LAK on r2SCAN geometries run on gallium zinc oxide (amorphous, 1 Ga per 5 Zn), Zn atom (bonded to 4 O; 3.04 Å from the defect) at interstitial H (charge -1; as a hydroxyl; nearest metals Zn at 2.3 Å, Zn at 2.5 Å, Zn at 2.8 Å, Zn at 3.0 Å and Zn at 3.4 Å) (remark: such values missed their lab check; a learned potential made the glass; metals trap two of the electrons, and in HSE06 such forms are almost never as stable as charge +1; includes a lasting rearrangement of the glass) finished: ⁶⁷Zn quadrupole coupling constant (C_Q) = 21.7 MHz
LAK on r2SCAN geometries run on amorphous Ga-Zn oxide (Ga:Zn = 1:2), Zn atom (bonded to 4 O; 3.91 Å from the defect) at interstitial H (charge +1; as a hydroxyl; nearest metals Ga at 2.3 Å, Zn at 2.4 Å, Ga at 2.4 Å, Ga at 2.6 Å and Zn at 2.7 Å) (remark: such values missed their lab check; a learned potential made the glass) finished: ⁶⁷Zn quadrupole coupling constant (C_Q) = 43.5 MHz
r2SCAN run on indium zinc oxide (amorphous, 1 In per 2 Zn), Zn atom (bonded to 4 O; 2.67 Å from the defect) at interstitial H (charge +1; as a hydroxyl; nearest metals Zn at 2.5 Å, Zn at 2.6 Å, Zn at 2.6 Å, Zn at 2.7 Å and Zn at 2.9 Å) (remark: such values missed their lab check; a learned potential made the glass) finished: ⁶⁷Zn quadrupole coupling constant (C_Q) = 19.1 MHz, η_Q = 0.77
HSE06 on r2SCAN geometries run on amorphous mixed oxide of indium, gallium and zinc in the atomic proportions 1:3:6, Zn atom (neighbours O at 1.85, 1.90 and 1.92 Å; nearest metal Zn at 3.07 Å; 2.31 Å from the defect) at an O vacancy (charge +2; the missing O was bonded to 1 Ga and 3 Zn; nearest metals Zn at 2.3 Å, Zn at 2.5 Å, Zn at 2.6 Å, Ga at 2.8 Å and Zn at 3.2 Å) (remark: such values missed their lab check; a learned potential made the glass; includes a lasting rearrangement of the glass) finished: ⁶⁷Zn quadrupole coupling constant (C_Q) = 55.7 MHz, η_Q = 0.13
LAK on r2SCAN geometries run on amorphous Ga-Zn oxide (Ga:Zn = 1:1), Zn atom (bonded to 4 O; 2.93 Å from the defect) at interstitial H (charge +1; as a hydroxyl; nearest metals Ga at 2.4 Å, Zn at 2.4 Å, Ga at 2.7 Å, Ga at 2.7 Å and Zn at 2.9 Å) (remark: such values missed their lab check; a learned potential made the glass; includes a lasting rearrangement of the glass) finished: ⁶⁷Zn quadrupole coupling constant (C_Q) = 21.4 MHz
LAK on r2SCAN geometries run on indium zinc oxide (amorphous, 1 In per 5 Zn), Zn atom (bonded to 4 O; to 3 O without the defect; 2.53 Å from the defect) at interstitial H (charge -1; as a hydroxyl; nearest metals Zn at 2.3 Å, Zn at 2.5 Å, Zn at 2.5 Å, Zn at 2.5 Å and In at 2.8 Å) (remark: such values missed their lab check; a learned potential made the glass; it may ionize in a larger cell; metals trap two of the electrons, and in HSE06 such forms are almost never as stable as charge +1; includes a lasting rearrangement of the glass; the sign means little, as η is near 1) finished: ⁶⁷Zn quadrupole coupling constant (C_Q) = -24.5 MHz